Compound & System & Theory & Remark & Result \\
\hline
diamond cubic elemental silicon & substitutional Mn, net magnetization 3 μB (q = 0), 4 μB (q = -1) & r2SCAN meta-GGA & may be a broken-symmetry spin state; the carrier changes its orbital on the way; from an extrapolated curve; such barriers missed their lab check, and real ones can be far lower & classical activation energy for electron capture at charge 0, from the CC diagram 0.17 eV \\
SiGe (F-43m) with B replacing 3.7% of the Ge atoms (8.7×10²⁰ cm⁻³) & chemically ordered alloy, periodic neutral impurities, r2SCAN lattice of the undoped host, spin-orbit coupling neglected & LAK on r2SCAN geometries & not checked against measurements & rms hole–defect scattering matrix element of the dopant multiplied by supercell volume Ω, for q = 0.65 Å⁻¹ at 0.43 eV from the valence band maximum 11 eV Å³ \\
amorphous phase of In-Ga-Zn-O with 2:1:2 cation stoichiometry & Ga atom (bonded to 4 O at 1.82 to 1.92 Å), quenched structure 1, no defects & LAK on r2SCAN geometries & such values missed their lab check; a learned potential made the glass & quadrupole interaction constant C_Q of the ⁷¹Ga nucleus 16.9 MHz \\
polar orthorhombic (Pca21) Hf$_{0.5}$Zr$_{0.5}$O$_{2}$ with Sc on 6.25% of the cation sites and compensating vacancies on 1.56% of the O sites & (001) thin film under +2% epitaxial strain, equal biaxial, one Hf$_{15}$Zr$_{15}$Sc$_{2}$O$_{63}$ SQS supercell, single-domain, Cartesian 1 along the longest lattice vector of the polar cell, 3 along +P with fluorite as the zero of polarization & DFT-LDA & not checked against measurements & 33 component of the piezoelectric stress tensor e -1.97 C/m2; 31 component of the piezoelectric stress tensor e -1.94 C/m2; 32 component of the piezoelectric stress tensor e -1.59 C/m2; 15 component of the piezoelectric stress tensor e -0.38 C/m2; 24 component of the piezoelectric stress tensor e 0.57 C/m2 \\